First-principles data

Within B3LYP-D4/C-PCM with 12 explicit outer waters, aqueous [Rh(NH3)3(H2O)3]³⁺ (octahedral, singlet) is found to have an average Rh–N distance for coordinated ammonia of 2.040 Å, an average Rh–O_w bond distance of 2.107 Å, a n_HB donated to outer-shell waters of 12 and a hydrogen-bond number N_HB (donor: outer waters, acceptor: solute) of 2.